Calculated properties

GeSi<sub>7</sub>C<sub>8</sub> [P3m1] / DFT (PBE) / frequency of the lowest Γ-point optical mode (negative values denote imaginary frequencies) 97.95 cm⁻¹ / direction-averaged optical dielectric constant 7.229 / mean long-wavelength refractive index 2.689 / optical anisotropy Δn (n<sub>e</sub> − n<sub>o</sub>) 0.062
InGaS<sub>2</sub> [P-6m2], ε<sub>biax</sub> = +4.5% in the (0001) plane, all other strains zero / MACE-MPA-0+D3(BJ) (machine-learned potential) / frequency of the lowest Γ-point optical mode (negative values denote imaginary frequencies) 25.22 cm⁻¹
NaBiZr2O6 [R3], -2% biaxial strain in the (10-10) plane / DFT (PBEsol) / frequency of the lowest Γ-point optical mode (negative values denote imaginary frequencies) 118.0 cm⁻¹ / direction-averaged optical dielectric constant 5.360 / mean long-wavelength refractive index 2.315
hcp Al, (0001) biaxial strain, ε = -0.5% / DFT (PBE) / frequency of the lowest Γ-point optical mode (negative values denote imaginary frequencies) 132.6 cm⁻¹